DFT results

crystal	symmetry	system	theory	remark	substitutional energy [eV]
trigonal diplatinum silicide	P31m, No. 157	point defect Ta(Pt) (4-fold site), 1 in 18	SevenNet-l3i5 (machine-learned potential)	-	0.60
tetragonal Zn4Y3Sr	P4/mmm, No. 123	point defect Zr(Sr), 1 in 4	DFT (PBEsol)	-	-0.19
orthorhombic ZnHg3S2Se2	Pmm2, No. 25	point defect As(Se), 1 in 8	MACE-MPA-0 (machine-learned potential)	-	0.97
hexagonal Al5Rh2	P63/mmc, No. 194	point defect W(Rh) (12-fold site), 1 in 8	BLYP	doubtful: it includes the strain energy of another functional's geometry	2.73
monoclinic TiSi4C5	Cm, No. 8	point defect B(Si) (site 4 of 4), 1 in 12	DFT (PBEsol)	-	2.63
rhombohedral V3TaTi4C4	R3m, No. 160	point defect Mg(Ti) (site 2 of 2), 1 in 8	SevenNet-l3i5 (machine-learned potential)	-	1.57
orthorhombic BiSbTe	Pnma, No. 62	point defect Sn(Sb), 1 in 8	PET-OMAD-S (machine-learned potential)	-	0.15
wurtzite indium phosphide	-	point defect Ni(In), 1 in 18	r2SCAN meta-GGA	doubtful	1.73
β-KP2SbSe6	-	point defect Ca(K), 1 in 4	DFT (PBEsol)	-	-0.57
hcp silver	P63/mmc, No. 194	point defect Mn(Ag), 1 in 36	r2SCAN meta-GGA	doubtful: it includes the strain energy of another functional's geometry	0.11
triclinic Co2Ti5	P-1, No. 2	point defect Sc(Ti) (12-fold site), 1 in 20	r2SCAN+SOC	doubtful: it includes the strain energy of another functional's geometry	0.69
monoclinic ordered K0.4Li0.6I	C2/m, No. 12	point defect Zn(Li) (4-fold site), 1 in 9	r2SCAN meta-GGA	-	3.24
cubic La4Ge3	I-43d, No. 220	point defect Bi(Ge), 1 in 12	HSE06 hybrid DFT	-	-0.30
tetragonal Co2LaBP	I4mm, No. 107	point defect K(La), 1 in 5	rVV10	doubtful: it includes the strain energy of another functional's geometry	2.17
α-tungsten trioxide	P4/ncc, No. 130	point defect Fe(W), 1 in 8	r2SCAN meta-GGA	-	7.88
B2 InPd	-	point defect Y(Pd), 1 in 16	HSE06 hybrid DFT	-	1.45
chalcopyrite MgSiP2	I-42d	Hf substituting for Mg, 1 in 10	DFT-LDA	doubtful: it includes the strain energy of another functional's geometry	1.78
triclinic Ga3Cu8Ca3	P-1, No. 2	point defect Sc(Ca) (15-fold site), 1 in 6	HSE06 hybrid DFT	-	-0.56
rhombohedral MnCr3Hf2	R-3m, No. 166	point defect Zr(Hf), 1 in 8	MACE-MPA-0 (machine-learned potential)	-	0.19
Ca2Zn4InGa3	C222	Li substituting for Zn (site 1 of 3), 1 in 12	r2SCAN meta-GGA	-	0.19
chalcopyrite cadmium germanium phosphide	-	point defect Ni(Ge), 1 in 8	DFT (PBEsol)	doubtful	1.08
Nb2CuZn3	P63/mmc	Al substituting for Zn, 1 in 18	HSE06 hybrid DFT	-	-0.95
high-pressure cubic palladium(II) fluoride	-	point defect Sb(Pd), 1 in 8	optB88-vdW	doubtful: it includes the strain energy of another functional's geometry	-2.78
Y2GeCl2	-	point defect S(Cl) in a sheet, 1 in 14	r2SCAN meta-GGA	-	0.90